Simulation summary

Within PBEsol, AgBr4InRb2 (P2/m) is found to have a transverse speed of sound in a polycrystal of 1.196 km/s and an elastic Debye temperature of 123.7 K.